{"compound": "HfCoNiSi3", "space_group": "R3m", "system": "Pt(Ni) center, 1 in every 4 substituted", "method": "hybrid DFT (HSE06)", "substitution energy [eV]": -1.01}
{"compound": "chalcopyrite CdSiAs2", "system": "Ni(Si) center, 1 in every 10 substituted", "method": "DFT (r2SCAN)", "substitution energy [eV]": 1.65}
{"compound": "bcc V", "system": "Li(V) center, 1 in every 32 substituted", "method": "DFT (r2SCAN)", "substitution energy [eV]": 1.78}
{"compound": "Nb3Ga2C", "space_group": "P4_132", "system": "vanadium dopant on a Nb site, 1 in every 12 substituted", "method": "hybrid DFT (HSE06)", "remark": "doubtful: it includes the strain energy of another functional's geometry", "substitution energy [eV]": 0.33}
{"compound": "ordered Cd0.5Hg0.25Zn0.25S", "space_group": "Pm", "system": "In(Hg) center, 1 in every 4 substituted", "method": "hybrid DFT (HSE06)", "substitution energy [eV]": 0.14}
{"compound": "MgHf2C", "space_group": "R3m", "system": "Cl(C) center, 1 in every 7 substituted", "method": "DFT-PBEsol", "substitution energy [eV]": 1.42}
{"compound": "TbCu4In", "space_group": "F-43m", "system": "Pd(Cu) center, 1 in every 16 substituted", "method": "hybrid DFT (HSE06)", "remark": "doubtful: it includes the strain energy of another functional's geometry", "substitution energy [eV]": -0.80}
{"compound": "YbPdTl", "space_group": "P31m", "system": "Ga substituting for Tl, 1 in 9", "method": "DFT-PBEsol", "substitution energy [eV]": -0.49}